DFT results

Task: estimate the r²SCAN result for an O atom (bonded to 3 In; 2.38 Å from the defect) at interstitial H (charge -1; as H on metal; nearest metals In at 2.0 Å, In at 2.1 Å, In at 2.1 Å, In at 2.4 Å and In at 4.0 Å) in amorphous indium-gallium oxide (3:1 In:Ga) (remark: not checked against measurements; a learned potential made the glass; usually not the lowest form at this charge; without the cell's charged background, about 0.2 eV higher per unit of positive charge; with the core hole its sign may differ).
Answer: initial-state O 1s core-level shift (CLS) from the mean O binding energy in the defect-free film -0.21 eV and initial-state O 1s core-level shift (CLS) from the same atom's binding energy in the pristine structure -0.24 eV

Task: estimate the rev-vdW-DF2 on r2SCAN+rVV10 geometries result for Zr adatom on free-standing 1H-MoSe2 monolayer with a MoSe_6 vacancy, one Mo removed with all six nearest Se (remark: the same calculation in r2SCAN+rVV10 missed its lab check; includes a lasting relaxation of the sheet; the empty opening is metastable).
Answer: E_sheet + E_free atom − E_sheet+atom at the most stable site 9.35 eV, ETS (through-sheet penetration, free atom = 0) -8.92 eV, lowest-energy-site energy with respect to an adatom on the pristine monolayer -6.78 eV and energy relative to an adatom on the pristine sheet at the transition state for passing through -6.34 eV

Q: What does HSE give for Mg on Hf's site next to W on Hf's site in HfZrO4 (space group Pc) (an ordered alloy, in its lowest form at each charge) (remark: not checked against measurements)?
A: The V_rel (q = -1, EF = VBM) is -3.0 Å^3 and the relaxation volume ΔV_rel of the -1 charge state, Fermi energy at the conduction band edge is -4.7 Å^3.

Task: estimate the HSE result for a Hf atom (bonded to 5 O at 1.87 to 2.10 Å; 3.6 Å from the defect's centre; 4.0 Å into the amorphous HfO2 from the SiO2/HfO2 interface nearest the channel's lower face) at interstitial H (charge +1; 2.4 Å into the amorphous HfO2 from the SiO2/HfO2 interface nearest the channel's lower face) in a stack of HfO2 on SiO2/Si(110) (remark: one small model of the interface).
Answer: IAO atomic charge of hafnium in the electronic ground state 1.52 e

Q: What does ωB97M-V/SMD//B3LYP-D4 give for the aqueous cleavage of the Ge-Si bond of Ge(OH)-Si at a corner of a ten-atom cage cut from silicon and capped with H, as on a (111) face, with Si elsewhere (a cluster model of SiGe) by HF (with 3 extra water molecules treated explicitly, 1 mol L⁻¹ etchant, direct pathway involving no adduct) (remark: this method missed its lab check; the change with temperature is unreliable; ωB97M-V's barriers for Ge and SiGe are far above those from measured etch rates)?
A: The overall free-energy barrier ΔG‡ (80 °C, largest climb from the reactants or any earlier minimum) is 162.1 kJ/mol and the log10 of the pseudo-first-order Eyring rate constant per bond in s⁻¹ at 80 °C and 1 mol/L etchant is -11.1.

Q: What does HSE give for a substitutional Al impurity at the Zr site paired with an interstitial H atom in baddeleyite (ZrO2) (charge +1, spin 1/2, about C1 symmetry, nucleus: O with 1 Al at 1.98 Å and 3 Zr at 2.22 to 2.70 Å, 2.47 Å from the atom with the most spin) (remark: a lower, rearranged state exists; the sign means little, as η is near 1)?
A: The ¹⁷O nuclear quadrupole coupling e²Qq/h is -2.14 MHz and the asymmetry parameter η is 0.94.

Q: What does harmonic transition-state theory on r2SCAN+rVV10//rev-vdW-DF2 give for the reaction CCHCH2CCCHCHC* → CCH2CHC* + CCHCHC* on Rh(211) precovered with 5.6 O per nm² (1.07 nm² cell) (remark: the same calculation in rev-vdW-DF2 missed its lab check on clean surfaces' barriers; the surface itself rearranges; the layer rearranges into a higher form than its reference, and a lower one may exist; the barrier may be too high, as the path starts above the reactants' lowest state; the saddle has no imaginary mode on a rigid slab; the search may have missed a lower arrangement of the layer; the slab's lower magnetic state isn't used)?
A: The log10(kf/s⁻¹) at 200 °C is -3.1, the log10(kf/s⁻¹) at 300 °C is -0.2 and the log10(kf/s⁻¹) at 400 °C is 1.8.

Q: What does r2SCAN ΔSCF on r2SCAN+rVV10 geometries give for an Al atom (bonded to O and 2 C, and to O of the surface) of intact adsorbed AlMe2(OiPr) on α-cristobalite SiO2(101) surface with 4.9 F atoms per nm² (0.61 nm⁻² coverage) (remark: not checked against measurements)?
A: The Al 2p3/2 XPS chemical shift with respect to Al bound to O and 2 C in gas-phase dimethylaluminium isopropoxide is 0.57 eV, the initial-state part of the Al 2p3/2 shift (relative to Al bonded to O and 2 C in gaseous AlMe2(OiPr)) is 1.31 eV and the ΔEFS, final-state contribution to the Al 2p3/2 BE shift relative to Al bonded to O and 2 C in gaseous DMAI is -0.74 eV.

Q: What does ωB97X-D3(BJ) give for the transition state of the gas-phase oxidative addition Ir(C2H4)(acac) + CH3CH2I → Ir(C2H4)(C2H5)(acac)I (singlet path; acac: acetylacetonate)?
A: The C···I separation in the bond undergoing cleavage is 2.36 Å, the C-I Mayer bond order (breaking bond) is 0.74, the distance between the Ir and C atoms of the bond being made is 2.58 Å, the MBO(Ir···C) for the bond being formed is 0.29, the distance between the Ir and I atoms of the bond being made is 2.59 Å and the MBO(Ir···I) for the bond being formed is 0.66.

Task: estimate the PBEsol on HSE06 geometries result for an O vacancy (charge +2; 4.6 Å into the amorphous SiO2 from the interface; nearest its centre are O at 2.5 Å, O at 2.8 Å and Si at 3.2 Å) in a stack of SiO2-covered 4H-SiC(1-100) (remark: atoms' shifts narrowly missed their lab check; one small model of the interface; atoms move off their sites).
Answer: defect-induced O 1s core-level binding-energy shift without final-state effects, for an individual atom 3.8 Å from the defect centre 0.97 eV, defect-induced chemical shift of the oxygen 1s binding energy (initial state, one atom, 3rd highest value among 3 environments at 3.9 Å from the defect centre) 0.53 eV, change in O 1s binding energy on introducing the defect (initial-state model, single-atom value, 2nd highest among 3 kinds of site 3.9 Å from the defect centre) 0.74 eV, defect-induced O 1s core-level binding energy shift (initial-state approximation, single atom at 3.9 Å from the defect centre, highest-valued of 3 groups there) 0.90 eV and defect-induced Si 2p core-level binding-energy shift without final-state effects, for an individual atom 3.9 Å from the defect centre 1.17 eV

Task: estimate the PBEsol on rescaled r2SCAN geometries result for a pair of carbon and oxygen interstitials in Ru (space group P6_3/mmc, no. 194) (pair at 4.14 Å in a cell of 96 lattice sites, no bridging host atoms, 6 Ru in the first shell of C, 4 in that of O) (remark: not checked against measurements; may not be converged with the cell's size).
Answer: binding energy of the complex (positive if association is favoured) 0.021 eV

Task: estimate the harmonic transition-state theory on r2SCAN+rVV10//rev-vdW-DF2 result for the reaction Sc(MeCp)2* + H* → Sc(MeCp)* + MeCpH* on Sc/Si-terminated ScSi(010) (axes c < a < b) (MeCpH: 1-methylcyclopentadiene) (remark: the same calculation in rev-vdW-DF2 missed its lab check on barriers; the saddle is only one stage's, and another may be higher; DFT didn't follow the whole path).
Answer: log10 of the site-normalized forward rate constant in s⁻¹ at unit coverages, 200 °C -12.7, log10 of the site-normalized forward rate constant in s⁻¹ at unit coverages, 300 °C -8.1, log10 of the site-normalized forward rate constant in s⁻¹ at unit coverages, 400 °C -4.9 and 300 °C reverse rate constant per site at unit coverages, log10(k/s⁻¹) 8.9

Q: What does r2SCAN-D4//ωB97X-D3(BJ) give for the gas-phase abstraction Rh(EtCp)(chd) + Br → Rh(cyclo[C(CH2CH2)CHCHCHCH])(chd) + HBr (chd: 1,3-cyclohexadiene) (remark: the same calculation in ωB97M-V missed its lab check on transition metals' reaction enthalpies)?
A: The heat of reaction ΔH at 298 K is 34.9 kJ/mol.

Task: estimate the r2SCAN+rVV10 result for the ligand transfer F* + CH3OH → OCH3* + HF, which hands OCH3 to a top Zr atom (originally bonded to 6 F) on β-ZrF4(100) surface (surface area of 1.54 nm² per cell).
Answer: length of the newly formed O-Zr bond in the product 1.86 Å

Task: estimate the RPBE//r2SCAN+rVV10 result for the reaction O(surface) + F2(g) → 2 F(surface) + 1/2 O2(g) on reconstructed fluorinated h-La2O3(0001) with F, after substitution of 5.0 O nm⁻² by 2 F apiece (surface area of 1.20 nm² per cell) (remark: not checked against measurements).
Answer: average reaction energy from zero to this coverage -4.86 eV

Q: What does rev-vdW-DF2 give for an ordered monolayer of the phosphonic acid C18H39O3P (R-PO(OH)2 → RPO3H* + ½ H2, R = octadecyl) on bare ZrN(100) (3.18 molecules per nm², 1 per cell) (remark: this kind of calculation missed its lab check; such tilts were far too large)?
A: The cant angle of the chains from the surface normal is 54 °.

Q: What does HSE06 at r2SCAN's lattice give for a vacancy of C next to interstitial H in 3C-SiC (space group F-43m) (3C polytype, charge +3, nearly C3v symmetry) (remark: the H fills the vacancy)?
A: The shortest H–Si bond length at the defect is 1.789 Å.

Task: estimate the GGA-PBEsol result for wurtzite ZnO alloyed with Na and In at 25% and 25% of the cation sites, respectively (cell and ions relaxed to zero stress, single Zn24Na12In12O48 SQS cell) (remark: not checked against measurements).
Answer: a 3.421 Å and c-axis lattice constant 5.279 Å

Q: What does r2SCAN+rVV10 give for the reaction O-H* + (O)2ZrCl2* → (O)3ZrCl* + HCl (later ligand exchange; following O-H* + ZrCl4 → O-ZrCl3* + HCl and then O-H* + O-ZrCl3* → (O)2ZrCl2* + HCl; the grafted Zr is bonded to two O and one OH of the surface) on hydroxyl-terminated α-Al2O3(0001), 15.3 bridging OH per nm² (A = 1.37 nm² per surface cell) (remark: other bonds change too; the saddle covers only part of the step)?
A: The Bader charge on the reacting O atom in the transition state is -1.47 e, the Bader charge on the reacting H atom in the transition state is 0.41 e, the Bader charge on the reacting Zr atom in the transition state is 2.58 e and the Bader charge on the reacting Cl atom in the transition state is -0.42 e.

Task: estimate the rev-vdW-DF2 result for the reaction SiH4* + F* → SiH3* + HF* on Si-terminated MnP-type RhSi(011) (axes b < a < c) precovered with 10.1 F per nm² (in-plane cell area 1.58 nm²) (remark: this method missed its lab check on clean surfaces' barriers; the surface itself rearranges; the layer rearranges into a lower form than its reference; an adsorbed state may be short-lived; it may split as it lands; the layer has a lower arrangement that the search missed; the barrier may be too high, as the path starts above the reactants' lowest state; may include a further rebuilding of the surface).
Answer: E_act vs. separately adsorbed reactants 2.31 eV

Task: estimate the GGA-PBEsol result for the band of the C-H stretch of CH3 bonded to Si (one mode per cell) at the reacting site after the step SiMe3Cl → SiMe3* + Cl* on bare monoclinic HfO2(-111) (1.3 nm² cell) (remark: not checked against measurements; the product may have lower forms; rough, from few k-points).
Answer: total in-plane IR intensity per cell (both components added) 4.6 km/mol

Task: estimate the LDA on r2SCAN+rVV10 geometries result for a RuAl(110)/Pca2_1-HfO2(001)/RuAl(110) heterostructure under short-circuit boundary conditions (8 cation planes thick, CsCl-type RuAl strained to fit the film, abrupt single-domain model, polarization counted from cubic fluorite, polarized from bottom to top, with one O moved from the film's outermost layer into the electrode at the top interface, one per 79 Å², neutral cell) (remark: the same calculation in r2SCAN+rVV10 missed its lab check).
Answer: film-to-electrode O transfer energy ΔE 2.05 eV

Task: estimate the r²SCAN result for a substitutional Li impurity at the Zn site paired with a substitutional N impurity at the Se site in zincblende ZnSe (space group F-43m, no. 216) (trigonal C_3v center, charge q = -1) (remark: the cell may be too small).
Answer: average N–Zn bond length (3 bonds of the defect N, 64-site supercell, single k-point) 1.975 Å, Li–N bond length at the defect (64-site supercell, single k-point) 2.470 Å and total spin moment m_spin 1 Bohr magnetons

Task: estimate the HISS result for interstitial H near the interface of Al2O3 on As-terminated GaAs(001) (2.4 Å into the GaAs from interface 2, the lower As-terminated (001) face of GaAs against Al2O3, bonded to 1 As at charge +1, bonded to 1 Ga at charge -1, Fermi level at the VBM of GaAs, against H2 molecules) (remark: one site in one model; not checked against measurements).
Answer: defect formation energy E_f for q = 0 2.03 eV